Simulation summary

compound	space group	case	theory	calculated band gap Eg [eV]
cubic LuAg2In	Fm-3m	in the unit cell of ScAg2In	HSE06 hybrid DFT	0.0
rhombohedral Ga4Al3PAs6	R3m	under uniaxial strain of -3% in the [0001] direction	DD-r2SCANH	1.7